formula  symmetry  case  functional  remark  result
BeHg4Te5  I-4  -  HSE  -  calculated energy gap 0.7 eV
MgCuInTeS2  Cm  -  HSE  -  calculated energy gap 0.8 eV
Ru2AlSi  Fm-3m  -  r2SCAN+rVV10  -  mean atomic volume 13 Å3/atom
tetragonal GaSn<sub>2</sub>Zr  I4/mmm, tetragonal  -  GGA-PBEsol  -  lowest ω<sub>opt</sub>(Γ) (< 0 if imaginary) 80.79 cm^-1
orthorhombic AuV  Pmma, orthorhombic  -  PET-OMAD-S (machine-learned potential)  -  mean atomic volume 15 Å3/atom
cubic In<sub>2</sub>Ni  Fm-3m, cubic  -  HISS  -  mean atomic volume 19 Å3/atom
triclinic As<sub>5</sub>P<sub>3</sub>  P1, triclinic  -  rVV10  -  polycrystalline shear modulus in the Voigt-Reuss-Hill approximation 15.85 GPa; Hill-averaged Young's modulus 40.81 GPa; highest Γ-point phonon frequency of the simulation cell 341.2 cm^-1; mixing energy relative to P and As in the Cmce structure 35.46 meV atom⁻¹; Poisson's ratio (Hill) 0.287
tetragonal BiRb<sub>2</sub>OF<sub>5</sub>  I4mm, tetragonal  -  r²SCAN  -  mean atomic volume 20 Å3/atom
AlInGa2As3Sb  Amm2  -  GGA-PBEsol  -  E<sub>f</sub> -0.2 eV/atom
orthorhombic InAgZr<sub>2</sub>  Cmmm, orthorhombic  -  GGA-PBEsol  -  E<sub>f</sub> -0.2 eV/atom
rhombohedral Cu<sub>3</sub>K<sub>3</sub>P<sub>2</sub>  R-3m, rhombohedral  under 1 GPa  PET-OMat-S+D3(BJ) (machine-learned potential)  without LO-TO splitting  highest Γ-point phonon frequency 385 cm^-1
orthorhombic WTaCN  Pmm2, orthorhombic  -  GGA-PBEsol  doubtful  resistivity ρ at 300 K 20 uOhm cm
orthorhombic IrNb<sub>5</sub>  Cmmm, orthorhombic  -  HSE  -  E<sub>f</sub> -0.3 eV/atom
trigonal Sc<sub>2</sub>O<sub>2</sub>Se  P-3m1, trigonal  uniaxially strained by -3% along [0001]  GGA-PBEsol  -  elastic strain energy 7.885 meV atom⁻¹; uniaxial tensile stress (negative in compression) -5.855 GPa
trigonal AlIn<sub>2</sub>N<sub>3</sub>  P3m1, trigonal  under 5 GPa  B1WC  -  mean atomic volume 13 Å3/atom
tetragonal InPt<sub>2</sub>Mg<sub>3</sub>  P4/mmm, tetragonal  -  GGA-PBEsol  -  DOS within ~0.2 eV of E<sub>F</sub> 0.266 states/eV per atom; polycrystalline shear modulus in the Voigt-Reuss-Hill approximation 39.01 GPa; Hill-averaged Young's modulus 100.7 GPa; elastic constant C<sub>11</sub> 179.4 GPa; elastic constant C<sub>12</sub> 30.75 GPa; elastic constant C<sub>13</sub> 50.68 GPa
tetragonal GaSr<sub>5</sub>  P4/mmm, tetragonal  -  r²SCAN  -  E<sub>f</sub> -0.1 eV/atom
trigonal Pt<sub>2</sub>TaS<sub>2</sub>Se<sub>4</sub>  P3m1, trigonal  -  optB88-vdW  -  DOS within ~0.2 eV of E<sub>F</sub> 0.276 states/eV per atom
hexagonal IrCo<sub>3</sub>  P-6m2, hexagonal  -  LDA  -  DOS within ~0.4 eV of E<sub>F</sub> 1.310 states/eV per atom; spin polarization near the Fermi level -9.72 %; maximum spin magnetic moment on a single atom 1.607 Bohr magnetons
SrCaO2  R-3m  -  GGA-PBEsol  -  K<sub>0</sub> 103 GPa
rhombohedral AlGaO<sub>3</sub>  R-3, rhombohedral  -  HSE06+BSE  -  real part of the complex refractive index at 589 nm with excitonic effects 1.969
hexagonal PdYAs  P6<sub>3</sub>mc, hexagonal  -  HISS  -  DOS within ~0.2 eV of E<sub>F</sub> 0.206 states/eV per atom
A15 SnMo<sub>3</sub>  -  -  LAK  -  E<sub>f</sub> 0.1 eV/atom
tetragonal Zn<sub>3</sub>In<sub>2</sub>Ca  P4/mmm, tetragonal  -  PET-OMAD-S (machine-learned potential)  -  highest Γ-point phonon frequency of the simulation cell 186.3 cm^-1
cubic ordered Sc<sub>3</sub>Sn<sub>0.5</sub>Si<sub>0.5</sub>O  Fm-3m, cubic  -  MACE-MPA-0 (machine-learned potential)  -  E<sub>f</sub> -1.6 eV/atom
tetragonal Hf<sub>2</sub>Lu<sub>2</sub>O<sub>5</sub>Se<sub>2</sub>  I4/mmm, tetragonal  lattice parameters set to La<sub>2</sub>Hf<sub>2</sub>O<sub>5</sub>Se<sub>2</sub> values  r2SCAN+D3(BJ)  without LO-TO splitting  highest Γ-point phonon frequency 796 cm^-1
orthorhombic PdPtRuW  Pmmm, orthorhombic  -  LDA  doubtful: it includes the strain energy of another functional's geometry  E<sub>f</sub> -0.1 eV/atom
hexagonal GaAgSc  P-6m2, hexagonal  -  GGA-PBEsol  -  lowest ω<sub>opt</sub>(Γ) (< 0 if imaginary) 93.44 cm^-1
orthorhombic ordered Cd<sub>0.25</sub>Hg<sub>0.5</sub>Zn<sub>0.25</sub>Te<sub>0.25</sub>S<sub>0.75</sub>  Amm2, orthorhombic  +4.5% shear, axes [010] and [001]  PET-MAD-S 1.6 (machine-learned potential)  without LO-TO splitting  highest Γ-point phonon frequency 286 cm^-1
Ba2CaC3N6  C2/m  -  WC  doubtful: it includes the strain energy of another functional's geometry  E<sub>f</sub> -1.0 eV/atom
rhombohedral ordered Mg<sub>0.2</sub>Hg<sub>0.8</sub>Te  R3m, rhombohedral  -  PET-MAD-S 1.6 (machine-learned potential)  -  elastic constant C<sub>44</sub> 8.17 GPa; Poisson's ratio (Hill) 0.384; longitudinal acoustic velocity (polycrystalline average) 2.698 km/s; polycrystalline transverse sound velocity 1.173 km/s; θ<sub>D</sub> from the mean sound velocity 120.4 K
rhombohedral Al<sub>2</sub>Sc<sub>2</sub>Y<sub>3</sub>N<sub>7</sub>  R-3m, rhombohedral  -  GGA-PBEsol  -  mean atomic volume 12 Å3/atom